Simulation summary

crystal; symmetry; functional; net spin moment [μ_B/atom]
Rh3PdHg4Tl2; I4/mcm; r2SCAN meta-GGA; 0.00